Simulation summary

Q: What does DFT (r2SCAN) give for an O atom (bonded to 1 In, 1 Ga and 2 Zn; 3.50 Å from the defect) at interstitial H (charge +1; as a hydroxyl; nearest metals Ga at 2.7 Å, In at 2.8 Å, In at 2.8 Å, In at 2.8 Å and Zn at 2.9 Å) in amorphous 3:1:2 indium-gallium-zinc oxide (remark: such values missed their lab check; a learned potential made the glass; includes a lasting rearrangement of the glass; the sign means little, as η is near 1)?
A: The quadrupole coupling C_Q of ¹⁷O is 2.40 MHz and the field-gradient asymmetry η is 0.98.

Q: What does LAK on r2SCAN geometries give for an O atom (bonded to 1 In, 1 Ga and 2 Zn; 3.01 Å from the defect) at interstitial H (charge -1; as a hydroxyl; nearest metals Zn at 2.4 Å, In at 2.6 Å, In at 3.0 Å, Ga at 3.2 Å and Ga at 3.2 Å) in amorphous InGaZnO4 of low density (5.24 g/cm³) (remark: such values missed their lab check; a learned potential made the glass; metals trap two of the electrons, and in HSE06 such forms are almost never as stable as charge +1; includes a lasting rearrangement of the glass; the sign means little, as η is near 1)?
A: The quadrupole coupling C_Q of ¹⁷O is -2.31 MHz.

Q: What does LAK on r2SCAN geometries give for an O atom (bonded to 4 In; 3.44 Å from the defect) at an O vacancy (charge +2; the missing O was bonded to 3 In and 1 Zn; nearest metals In at 2.4 Å, In at 2.6 Å, Zn at 2.6 Å, In at 2.7 Å and In at 3.3 Å) in amorphous 4:1:1 indium-gallium-zinc oxide (remark: such values missed their lab check; a learned potential made the glass)?
A: The quadrupole coupling C_Q of ¹⁷O is 3.11 MHz.

Q: What does LAK on r2SCAN geometries give for an O atom (neighbours Zn at 1.98 Å (which has 4 O), In at 2.07 Å (4 O), Zn at 2.09 Å (4 O), Zn at 2.13 Å (4 O); 2.54 Å from the defect) at an O vacancy (charge +2; the missing O was bonded to 2 In and 2 Zn; nearest metals In at 2.5 Å, Zn at 2.6 Å, Zn at 2.6 Å, Zn at 2.6 Å and In at 2.7 Å) in amorphous 5:1:6 indium-gallium-zinc oxide (remark: such values missed their lab check; a learned potential made the glass)?
A: The quadrupole coupling C_Q of ¹⁷O is -3.36 MHz and the field-gradient asymmetry η is 0.65.

Task: estimate the DFT (r2SCAN) result for an O atom (bonded to 2 In and 2 Ga; 2.92 Å from the defect) at interstitial H (charge -1; as a hydroxyl; nearest metals Ga at 2.3 Å, Zn at 2.5 Å, Zn at 2.5 Å, Zn at 2.5 Å and Ga at 2.6 Å) in amorphous 4:2:3 indium-gallium-zinc oxide (remark: such values missed their lab check; a learned potential made the glass; it may ionize in a larger cell; metals trap two of the electrons, and in HSE06 such forms are almost never as stable as charge +1; the sign means little, as η is near 1).
Answer: quadrupole coupling C_Q of ¹⁷O 2.39 MHz and field-gradient asymmetry η 1

Q: What does HSE06 on r2SCAN geometries give for an O atom (bonded to 2 In and 2 Zn; 3.27 Å from the defect) at an O vacancy holding one H (charge -1; as H on metal; the missing O was bonded to 3 In and 1 Zn; nearest metals Zn at 1.9 Å, In at 2.2 Å, In at 2.2 Å, In at 2.8 Å and Zn at 3.5 Å) in amorphous 2:1:1 indium-gallium-zinc oxide (remark: such values missed their lab check; a learned potential made the glass; it may ionize in a larger cell; metals trap two of the electrons, and in HSE06 such forms are almost never as stable as charge +1)?
A: The quadrupole coupling C_Q of ¹⁷O is -2.34 MHz.

Q: What does DFT (r2SCAN) give for an O atom (bonded to 1 In, 1 Ga and 1 Zn; to 1 In, 2 Ga and 1 Zn without the defect; 1.95 Å from the defect) at an O vacancy (charge +2; the missing O was bonded to 2 Ga and 1 Zn; nearest metals Zn at 1.6 Å, Ga at 2.4 Å, Ga at 2.7 Å, Zn at 3.5 Å and Ga at 3.5 Å) in amorphous 2:3:1 indium-gallium-zinc oxide (remark: such values missed their lab check; a learned potential made the glass)?
A: The quadrupole coupling C_Q of ¹⁷O is 4.40 MHz and the field-gradient asymmetry η is 0.57.

Task: estimate the DFT (r2SCAN) result for an O atom (bonded to 2 Ga and 1 Zn; 2.79 Å from the defect) at an O vacancy holding two H (charge 0; as two H on metals; the missing O was bonded to 1 Ga and 3 Zn; nearest metals Zn at 2.0 Å, Zn at 2.1 Å, Ga at 2.6 Å, Zn at 2.8 Å and Zn at 3.3 Å) in amorphous 1:3:6 indium-gallium-zinc oxide (remark: such values missed their lab check; a learned potential made the glass).
Answer: quadrupole coupling C_Q of ¹⁷O 5.29 MHz and field-gradient asymmetry η 0.48

Task: estimate the HSE06 on r2SCAN geometries result for an O atom (bonded to 1 Ga and 3 Zn; 3.74 Å from the defect) at interstitial H (charge +1; as a hydroxyl; nearest metals Zn at 2.5 Å, Zn at 2.6 Å, In at 2.7 Å, In at 2.8 Å and Ga at 2.9 Å) in amorphous In-Ga-Zn oxide (In:Ga:Zn = 1:1:2) (remark: such values missed their lab check; a learned potential made the glass; includes a lasting rearrangement of the glass).
Answer: quadrupole coupling C_Q of ¹⁷O -2.80 MHz

Q: What does LAK on r2SCAN geometries give for an O atom (bonded to 4 In; 3.86 Å from the defect) at an O vacancy holding one H (charge +1; as H on metal; the missing O was bonded to 3 In and 1 Zn; nearest metals In at 2.1 Å, In at 2.2 Å, Zn at 2.4 Å, In at 2.8 Å and In at 3.4 Å) in amorphous 10:1:1 indium-gallium-zinc oxide (remark: such values missed their lab check; a learned potential made the glass)?
A: The quadrupole coupling C_Q of ¹⁷O is 1.61 MHz.

Task: estimate the DFT (r2SCAN) result for an O atom (bonded to 1 In and 2 Ga; to 2 In and 2 Ga without the defect; 2.62 Å from the defect) at interstitial H (charge +1; as a hydroxyl; nearest metals Ga at 2.4 Å, In at 2.5 Å, Ga at 2.5 Å, In at 2.5 Å and In at 2.6 Å) in amorphous In-Ga-O with In:Ga = 3:1 (remark: such values missed their lab check; a learned potential made the glass; the structure isn't a minimum in HSE06).
Answer: quadrupole coupling C_Q of ¹⁷O 4.70 MHz and field-gradient asymmetry η 0.58

Task: estimate the HSE06 on r2SCAN geometries result for an O atom (bonded to 1 Ga and 2 Zn; 3.22 Å from the defect) at an O vacancy (charge +2; the missing O was bonded to 1 Ga and 2 Zn; nearest metals Zn at 2.4 Å, Zn at 2.5 Å, Ga at 2.7 Å, In at 2.9 Å and Ga at 3.4 Å) in amorphous 5:1:3 indium-gallium-zinc oxide (remark: such values missed their lab check; a learned potential made the glass).
Answer: quadrupole coupling C_Q of ¹⁷O 5.65 MHz

Q: What does HSE06 on r2SCAN geometries give for an O atom (bonded to 3 In and 1 Zn; 3.69 Å from the defect) at an O vacancy holding one H (charge -1; as H on metal; the missing O was bonded to 2 In and 1 Zn; nearest metals In at 1.6 Å, In at 2.1 Å, In at 2.2 Å, Zn at 2.6 Å and Zn at 3.1 Å) in amorphous 3:1:1 indium-gallium-zinc oxide (remark: such values missed their lab check; a learned potential made the glass; it may ionize in a larger cell; metals trap two of the electrons, and in HSE06 such forms are almost never as stable as charge +1)?
A: The quadrupole coupling C_Q of ¹⁷O is 3.22 MHz.

Q: What does LAK on r2SCAN geometries give for an O atom (bonded to 1 In, 1 Ga and 1 Zn; 2.94 Å from the defect) at an O vacancy holding one H (charge +1; as H on metal; the missing O was bonded to 1 In and 2 Ga; nearest metals Zn at 2.0 Å, In at 2.3 Å, Ga at 2.7 Å, Ga at 3.1 Å and Ga at 3.4 Å) in amorphous In-Ga-Zn oxide (In:Ga:Zn = 1:4:1) (remark: such values missed their lab check; a learned potential made the glass; includes a lasting rearrangement of the glass)?
A: The quadrupole coupling C_Q of ¹⁷O is 4.99 MHz.

Q: What does DFT (r2SCAN) give for an O atom (bonded to 3 In; 3.09 Å from the defect) at an O vacancy (charge 0; the missing O was bonded to 4 In; nearest metals In at 1.6 Å, In at 1.8 Å, In at 2.2 Å, In at 2.5 Å and In at 3.6 Å) in In₂O₃ in the amorphous phase (remark: such values missed their lab check; a learned potential made the glass)?
A: The quadrupole coupling C_Q of ¹⁷O is -2.36 MHz and the field-gradient asymmetry η is 0.82.

Task: estimate the HSE06 on r2SCAN geometries result for an O atom (bonded to 1 In and 2 Zn; 2.63 Å from the defect) at an O vacancy (charge +2; the missing O was bonded to 1 In and 3 Zn; nearest metals In at 2.0 Å, Zn at 2.4 Å, Zn at 2.4 Å, Zn at 2.5 Å and Zn at 3.1 Å) in amorphous 1:1:4 indium-gallium-zinc oxide (remark: such values missed their lab check; a learned potential made the glass).
Answer: quadrupole coupling C_Q of ¹⁷O 5.19 MHz

Q: What does HSE06 on r2SCAN geometries give for an O atom (bonded to 3 In and 1 Ga; 3.49 Å from the defect) at interstitial H (charge -1; as a hydroxyl; nearest metals Ga at 2.3 Å, Ga at 2.6 Å, Ga at 2.7 Å, In at 2.8 Å and Ga at 3.1 Å) in amorphous In-Ga-O with In:Ga = 1:2 (remark: such values missed their lab check; a learned potential made the glass; metals trap two of the electrons, and in HSE06 such forms are almost never as stable as charge +1; includes a lasting rearrangement of the glass)?
A: The quadrupole coupling C_Q of ¹⁷O is 2.76 MHz.

Task: estimate the HSE06 on r2SCAN geometries result for an O atom (bonded to 4 In; 3.09 Å from the defect) at interstitial H (charge +1; as a hydroxyl; nearest metals In at 2.6 Å, In at 2.7 Å, In at 2.9 Å, In at 3.0 Å and In at 3.2 Å) in amorphous In-Zn-O with In:Zn = 5:1 (remark: such values missed their lab check; a learned potential made the glass).
Answer: quadrupole coupling C_Q of ¹⁷O 2.48 MHz

Task: estimate the DFT (r2SCAN) result for an O atom (bonded to 2 In and 1 Ga; 3.20 Å from the defect) at interstitial H (charge -1; as H on metal; nearest metals Ga at 1.6 Å, In at 2.5 Å, Zn at 3.3 Å, Zn at 3.3 Å and In at 3.3 Å) in amorphous 2:2:1 indium-gallium-zinc oxide (remark: such values missed their lab check; a learned potential made the glass; usually not the lowest form at this charge).
Answer: quadrupole coupling C_Q of ¹⁷O 6.06 MHz and field-gradient asymmetry η 0.36